Computed values

rock-salt YAs (Fm-3m) was studied in PBEsol, where its bulk elastic modulus equals 83 GPa. Within LDA, AlFeBi2O6 (No. 146) (biaxial ε∥ = +1.5%, (0001) plane) is found to have a magnetic moment per atom of 0.50 μ_B/atom. MnPbI4 (No. 166) (biaxial ε∥ = +1%, (0001) plane) was studied in r²SCAN+rVV10, where its magnetic moment per atom equals 0.83 μ_B/atom. Pd4GeSi (No. 31) was studied in SevenNet-0 (machine-learned potential), where its mean atomic volume equals 15.0 Å^3/atom.